## Na₂PbOsO₆ (space group C2/m)
r2SCAN shifted to the HSE06 gap results
zero-frequency electronic refractive index: 3.75
optical permittivity ε_opt: 14.1
RI at 589 nm: 2.13
long-wavelength refractive-index anisotropy: 0.294
optical anisotropy Δn (589 nm): 0.518
photon energy hν at the 1 per micron onset of direct absorption: 0.68 eV

## CaMg₃ (space group Fm-3m)
DFT-r2SCAN results
elastic stiffness C11: 43.9 GPa
elastic stiffness C12: 26.5 GPa
elastic stiffness C44: 32.4 GPa

## RbTl₂In₃Br₆ (space group C2/m)
r2SCAN+rVV10 results
average volume per atom: 36 Å³ per atom

## Ba₂AcNbO₆ (space group R-3)
r2SCAN + SOC results
valence-band spin splitting: 0.00 meV
α (VB spin splitting): 0.00 eV Å
SOC-induced conduction-band spin splitting: 0.00 meV
spin-splitting coefficient αCB: 0.00 eV Å